DFT results

La2RuSi3 (space group Fmmm) by DFT (r2SCAN) -> compression modulus 95 GPa